Simulation summary

According to r2SCAN, TlCuIF2 in P2_1/m, monoclinic has a total magnetic moment per atom of 0.20 μB/atom.
At the r2SCAN level, Sr3Ni2Ga9 in Immm shows an electronic DOS at the Fermi energy of 0.42 per eV per atom.
At the r2SCAN+U+rVV10 level, TlYCo2Cl8 in R-3, rhombohedral shows an average volume per atom of 25.9 Å^3/atom.
According to r2SCAN, V4CoRu5 in P4/mmm, tetragonal has an elastic shear modulus of 110 GPa, a tensile modulus of 287 GPa, a Poisson's ratio of 0.31, a calculated density of 9.59 g/cc, a hydrostatic bulk modulus of 246 GPa and a universal anisotropy index (5G_V/G_R + K_V/K_R − 6) of 0.02.
At the r2SCAN level, AgBi3O2(PO4)2 in P1, triclinic shows a P 3p electron count per atom (filled states) of 1.0, a DOS-weighted average of E − E_VBM over occupied P 3p states of -6.04 eV, an O 2p electron count per atom (filled states) of 5.0 and a DOS-weighted average of E − E_VBM over occupied O 2p states of -3.69 eV.
At the r2SCAN level, Sc2Pd3In2 in R-3m shows an EFG tensor eigenvalue V_zz for Sc of 4.20 ×10²¹ V/m², an asymmetry parameter of the electric field gradient at Sc of 0.00, a magnitude of the Sc quadrupole coupling constant of 22.3 MHz, a highest nuclear quadrupole resonance frequency of scandium of 4.78 MHz, an EFG tensor eigenvalue V_zz for In of -8.46 ×10²¹ V/m² and an asymmetry parameter of the electric field gradient at In of 0.00.
According to r2SCAN+U shifted to the HSE06 gap, Pr3Mn2Sb3O14 in R-3m, rhombohedral has a refractive index at 589 nm (E ⊥ c) of 2.02 and an index of refraction along c at a wavelength of 589 nm of 2.03.
According to r2SCAN, CaPtSb in P-6m2, hexagonal has a magnitude of the Sb quadrupole coupling constant of 51.5 MHz and a highest nuclear quadrupole resonance frequency of antimony of 15.5 MHz.
At the r2SCAN+rVV10 level, Au(O2)Cl in C2/c, monoclinic shows a conduction-band effective mass of 1.80 m_e.
At the r2SCAN level, NaCaAlF6 in P321, trigonal shows a pressure coefficient of the band gap dE_g/dP of 81.0 meV/GPa, a calculated band-gap deformation potential dE_g/d ln V of -5.30 eV, a calculated rate of change of the minimum vertical gap with the natural logarithm of volume of -5.69 eV and a hydrostatic bulk modulus of 65.4 GPa.
According to r2SCAN+rVV10, elemental bismuth in Cmmm, orthorhombic has a 400–700 nm absorption cross section per volume of a sphere in water in the small-particle limit of 2.0 μm²/μm³ and a 700–1350 nm absorption cross section per volume of a sphere in water in the small-particle limit of 0.40 μm²/μm³.
At the r2SCAN+U level, TlCeSn2Br8 in P2/m, monoclinic shows an EFG tensor eigenvalue V_zz for Tl of -5.15 ×10²¹ V/m², an asymmetry parameter of the electric field gradient at Tl of 0.55, an EFG tensor eigenvalue V_zz for Sn of -3.95 ×10²¹ V/m² and an asymmetry parameter of the electric field gradient at Sn of 0.40.
According to r2SCAN, Ti4W2Ge5 in Ibam has a real relative permittivity (n² − k²) at 633 nm of 3.2 and an imaginary part of the dielectric function at 633 nm of 20.
At the r2SCAN level, AcCH in C2/m, monoclinic shows a heat of formation of -0.48 eV/atom.
At the r2SCAN level, Ta5In in Cmmm, orthorhombic shows a compression modulus of 181 GPa.
According to r2SCAN+U+rVV10 shifted to the HSE06 gap, MnAl2Br2Cl6 in C2/m, monoclinic has a n(0) of 1.71, a high-frequency relative permittivity of 2.92, an index of refraction at 589 nm of 1.73, a static electronic birefringence of 0.071, a Δn at 589 nm of 0.078 and an Abbe number of 43.
According to r2SCAN, AlIr2O6 in P321, trigonal has a magnitude of the O spin magnetic moment with spin-orbit coupling of 0.08 Bohr magnetons.
According to r2SCAN+rVV10, C30H22Cl2CuN2O12 in P-1 has an average volume per atom of 9.8 Å^3/atom.
At the r2SCAN+U+rVV10 level, HgMnSbI6 in P312, trigonal shows a magnetization of 0.14 T and a spin polarization at E_F of -38 %.
At the r2SCAN shifted to the HSE06 gap level, NaSiBO4 in P63 shows a photon energy hν at the 1 per micron onset of direct absorption of 8.57 eV, a calculated onset energy in excess of the band gap E_g of 1.10 eV, a photon energy hν at the 10 per micron onset of direct absorption of 9.13 eV, an α at 589 nm (direct transitions only) of 0.00 per μm and an ideal solar conversion efficiency of a 0.5 micron thick PV cell without phonon-assisted absorption of 0.0 %.
At the r2SCAN level, CaAuGe in Pnma, orthorhombic shows an elastic tensor component C44 of 54.5 GPa, an elastic tensor component C55 of 38.0 GPa and an elastic tensor component C66 of 33.8 GPa.
According to r2SCAN+U, Cu2V6O15 in P-1 has a Bader partial charge averaged over Cu sites of 1.01 e, a Bader partial charge averaged over V sites of 2.27 e and a Bader partial charge averaged over O sites of -1.04 e.
At the r2SCAN+U level, RbFe(HPO3)2 in P6_3mc, hexagonal shows a m_n* parallel to the (001) plane of 4.6 m_e.
At the r2SCAN level, HfIrSi in Pnma shows an average volume per atom of 15.7 Å^3/atom.